Simulation summary

| Crystal | Space group | System | Theory | Remark | Formation energy E_f [eV] |
|---|---|---|---|---|---|
| HgCd₆S₄Se₃ | #160 | Hg_S⁰ defect (site 1 of 4), relative to the pure elements, supercell of 42 atoms | HSE | doubtful: it includes the strain energy of another functional's geometry | 4.00 |
| Mo₂V₅Nb | #139 | Vac_Nb⁰ defect, relative to the pure elements, supercell of 32 atoms | PET-OMAD-S (machine-learned potential) | - | 2.70 |
| VHfS₂Se₂ | - | Vac_V⁰ defect in a sheet, relative to the pure elements, supercell of 36 atoms | optPBE-vdW | doubtful: it includes the strain energy of another functional's geometry | 3.77 |
| Zn₂Ru₂YC | #123 | V_Y⁰ defect, relative to the pure elements, supercell of 24 atoms | GGA-PBEsol | - | 4.48 |
| Ti₃Zr₃GeSi₂ | #157 | V_Ti⁰ defect, relative to the pure elements, supercell of 27 atoms | PET-MAD-S 1.6 (machine-learned potential) | - | 2.19 |
| SrMg2Rh | R3m | neutral Rh-on-Mg antisite (site 2 of 2), 32-atom cell, from the pure elements | r²SCAN | - | 0.33 |
| AlIn₃As₃Sb | #25 | Al_Sb⁰ defect, relative to the pure elements, supercell of 32 atoms | MACE-MPA-0 (machine-learned potential) | - | 1.35 |
| Zr3MnAl3Si2 | P-62m | neutral Mn-on-Si antisite, 27-atom cell, from the pure elements | r²SCAN+rVV10 | - | 2.29 |